First-principles data

Formula, Functional, Remark, "Segregation energy from the Al lattice interior, most stable bulk site as reference (negative = stable segregation) [eV]"
Ni diffusion along the Σ5(310)[001] STGB in fcc Al, DFT (PBEsol), the same calculation in r2SCAN missed its lab check, -0.95